DFT results

Task: estimate the r2SCAN+rVV10 result for the (010) surface of CsCdAlTe3 (space group C2221).
Answer: surface energy 0.18 J/m2

Q: What does r2SCAN meta-GGA give for Co2Ni2Zn (space group I4/mmm)?
A: The net moment is 0.00 μB/atom.

Task: estimate the r2SCAN meta-GGA result for Dy₁₅AsO₂₄ (space group #1).
Answer: shear modulus 61 GPa and Young's modulus 159 GPa

Task: estimate the r2SCAN+rVV10 result for Nb₁₀CsP₅S₁₀ (space group #38).
Answer: density 4.35 g/cm³, energy above competing phases 41 meV/atom, cohesive energy 5.71 eV/atom and states at Fermi level 0.45 per eV per atom

Task: estimate the r2SCAN meta-GGA result for the (110) surface of Lu2Al2S2F7 (space group I4/mmm).
Answer: surface energy 0.71 J/m2

Q: What does RPBE give for the (0001) surface of Nb₄LaS₈ (space group #194)?
A: The adsorption energy of CO by RPBE is -0.41 eV.

Task: estimate the HSE06 hybrid DFT result for RbSr3Cu11CoO16 (space group Cm).
Answer: calculated least direct gap 2.00 eV and density 4.97 g/cm³

Q: What does a learned potential, on slabs that it relaxed and DFT didn't give for Sc₆Cs₂S₉ (space group #162) (face: (2 -1 4))?
A: The mean surface energy of the equilibrium shape, from slabs that a learned potential relaxed and DFT didn't is 0.42 J/m², the share of the equilibrium shape on its main form of face, from slabs that a learned potential relaxed and DFT didn't is 47 %, the flatness of the equilibrium shape, from slabs that a learned potential relaxed and DFT didn't is 2.62, the elongation of the equilibrium shape, from slabs that a learned potential relaxed and DFT didn't is 1, the sphericity of the equilibrium shape, from slabs that a learned potential relaxed and DFT didn't is 0.76 and the share of the equilibrium shape on {2−14}, from slabs that a learned potential relaxed and DFT didn't is 15 %.

Task: estimate the r2SCAN meta-GGA result for the (113) surface of KC₂PO₄N₄H₆ (space group #43).
Answer: surface energy 0.27 J/m2

Task: estimate the r2SCAN meta-GGA result for SnMg₇ScY (space group #123) (remark: the magnetic order is undecided).
Answer: net moment 0.00 μB/atom

Q: What does HSE06 hybrid DFT give for CrY₂O₆ (space group #11)?
A: The calculated band gap is 3.20 eV.

Task: estimate the HSE06 hybrid DFT result for Nb₇LaO₁₉ (space group #150).
Answer: calculated least direct gap 3.79 eV

Q: What does r2SCAN meta-GGA give for CoMn (space group #221)?
A: The density is 8.25 g/cm³, the energy above competing phases is 70 meV/atom, the cohesive energy is 4.08 eV/atom and the states at Fermi level is 0.74 per eV per atom.

Task: estimate the HSE06 hybrid DFT result for InAgTe₂ (space group #115).
Answer: calculated band gap 0.69 eV
Experiment gives InAgTe2 (chalcopyrite, I-42d) a band gap of 0.96 eV.

Task: estimate the r2SCAN meta-GGA result for Hf₂HTe (space group #129).
Answer: net moment 0.00 μB/atom

Task: estimate the r2SCANh result for Ti₁₅TeO₃₂ (space group #42).
Answer: energy of formation -3.18 eV/atom